At the DFT (r2SCAN) level, cobalt replacing iron (Co_Fe) in Fe1 Ni1 Zr4 (space group I422, #97) (1/4 substitution) shows a substitution energy of -0.65 eV. According to DFT (PBEsol), zirconium replacing tantalum (Zr_Ta) in A15 Ta3Au (space group Pm-3n, #223) (1/24 substitution) has a substitution energy of -0.36 eV. At the DFT (PBEsol) level, silver replacing copper (Ag_Cu) (site 1 of 2) in Cu2 Fr1 Rb1 Te2 (space group Cm, #8) (1/12 substitution) shows a substitution energy of 0.04 eV. At the AM05 level, chromium replacing molybdenum (Cr_Mo) in Mo1 Nb2 Si2 (space group P4/mbm, #127) (1/6 substitution) (remark: doubtful: it includes the strain energy of another functional's geometry) shows a substitution energy of 0.55 eV. At the DFT (r2SCAN) level, iron replacing manganese (Fe_Mn) in Co1 Mn1 Sn1 Ti1 (space group F-43m, #216) (1/8 substitution) shows a substitution energy of -1.84 eV. At the r2SCAN+rVV10+SOC level, gallium replacing gold (Ga_Au) in Au4 Mg2 Pd1 Zn1 (space group P4/mmm, #123) (1/16 substitution) (remark: doubtful: it includes the strain energy of another functional's geometry) shows a substitution energy of 0.13 eV. At the hybrid DFT (HSE06) level, tin replacing tantalum (Sn_Ta) in a sheet of Pt1 Se6 Ta2 (1/6 substitution) (remark: doubtful) shows a substitution energy of 3.55 eV. According to DFT (r2SCAN), magnesium replacing manganese (Mg_Mn) in Mn1 Pt3 Si4 Y2 (space group P-4m2, #115) (1/4 substitution) (remark: doubtful: the cells may be in different spin or electronic states, so their differences needn't come from the stated change) has a substitution energy of -2.57 eV.